Calculated properties

Ta-site Zr (ZrTa) (site 2 of 2) in calciotantite (Ta4CaO11) (1 of 8 replaced) was studied in MS-PBEl, where its net spin magnetic moment per cell equals 1 μ_B and its highest spin magnetic moment among all atomic sites equals 0.382 μ_B.